Computed values

crystal & symmetry & lab value & theory & remark & energy of formation [eV per atom] \\
\hline
strontianite (SrCO3) & Pnma & formation enthalpy = -2.5291 eV/atom (298 K) & PBE0 & - & -2.38 \\
antimony selenide iodide (SbSeI) & Pnma & formation enthalpy = -22.3 kcal/mol (vapour pressure measurement) & revPBE & it relaxed far from the starting structure & -0.32 \\